Computed values

1. ordered Ga₀.₂Al₀.₈P₀.₂As₀.₈(010) surface [Imm2], 10.0 Å film: LDA electron affinity χ 4.63 eV